HfPdCu (P4/nmm) by r²SCAN -> C_abs/V of a small sphere in water (400–700 nm) 11 μm²/μm³, C_abs/V of a small sphere in water (700–1350 nm) 6.9 μm²/μm³
SrLaAg2 (Amm2) by r²SCAN -> C_abs/V of a small sphere in water (400–700 nm) 35 μm²/μm³, C_abs/V of a small sphere in water (700–1350 nm) 7.2 μm²/μm³
Y2AuZn3Ga4 (P-4m2) by r²SCAN -> C_abs/V of a small sphere in water (400–700 nm) 14 μm²/μm³, C_abs/V of a small sphere in water (700–1350 nm) 5.0 μm²/μm³
BaSrSi4 (C2221) by r²SCAN -> C_abs/V of a small sphere in water (400–700 nm) 11 μm²/μm³, C_abs/V of a small sphere in water (700–1350 nm) 2.0 μm²/μm³